Simulation summary

compound, case, method, remark, contribution of the gas-phase electronic energy to Δ‡G at T = 25 °C [kJ/mol], implicit solvation contribution to the free energy barrier at 25 °C [kJ/mol], ΔZPE‡ at 25 °C [kJ/mol], thermal contribution to the activation enthalpy (excluding zero-point energy) at 25 °C [kJ/mol], entropic contribution (−TΔS‡) to the Gibbs free energy of activation at 25 °C [kJ/mol]
wet-etch step in which H3PO4 in water breaks the Si-N bond of the SiCN cluster model Si(OH)3-NHCH3, "associative attack at 1 molar etchant, with 3 more water molecules included explicitly", ωB97M-V/SMD//B3LYP-D4, this method missed its lab check; ωB97M-V's Si-N barriers are far below those from measured etch rates, 8.0, 34.1, -10.2, 1.4, -3.9
splitting of Si(OH)2F-OSi(OH)3 (model cluster for SiO2) at its Si–O bond by the HF2⁻ anion together with the NH4⁺ cation in aqueous medium, "with 3 extra water molecules treated explicitly, 1 mol L⁻¹ preassembled etchant, via an associative pathway", ωB97M-V/SMD//B3LYP-D4, this method missed its lab check, -49.0, 6.2, 20.5, -6.7, 70.5